First-principles data

crystal & space group & functional & result \\
\hline
tetragonal In4ScLa3 & P4/mmm & r2SCAN & La 5d projected DOS at the Fermi level (states/eV per La atom) 0.69; La 4f projected DOS at the Fermi level (states/eV per La atom) 0.093; Sc 3d projected DOS at the Fermi level (states/eV per Sc atom) 0.76; In 5s projected DOS at the Fermi level (states/eV per In atom) 0.050; In 5p projected DOS at the Fermi level (states/eV per In atom) 0.25 \\
triclinic Hg2CuTlF8 & P-1 & r2SCAN+U & Tl 6s projected DOS at the Fermi level (states/eV per Tl atom) 0.33; Tl 6p projected DOS at the Fermi level (states/eV per Tl atom) 0.015; Cu 3d projected DOS at the Fermi level (states/eV per Cu atom) 0.006; Hg 5d projected DOS at the Fermi level (states/eV per Hg atom) 0.002; F 2p projected DOS at the Fermi level (states/eV per F atom) 0.027 \\